{"compound": "RbRuO₃", "space_group": "Fd3̄m", "method": "r2SCAN meta-GGA", "magnetization M [μ_B/atom]": 0.00}